DFT results

With ωB97X-D3(BJ), we obtain for the reactant complex of the gas-phase ligand exchange Ni(acac)2 + SiCl4 → Ni(acac)Cl + SiCl3OC(CH3)(CHC(CH3)(O)) (triplet; acac: acetylacetonate) a Hirshfeld charge of the first reactant fragment of -0.08 e and a N$_α$ − N$_β$ on the first reactant fragment of 1.98.